Computed values

Task: estimate the r2SCAN+rVV10 result for polar orthorhombic HfO2 (space group 29) with a cation-site Sn fraction of 6.25% ((111) film at 0% biaxial strain, one quasi-random Hf30Sn2O64 cell, single domain, axis 1 the long one and 3 along the polarization as counted from fluorite) (remark: not checked against measurements).
Answer: piezoelectric modulus d33,f of a laterally clamped film along the surface normal -2.04 pm/V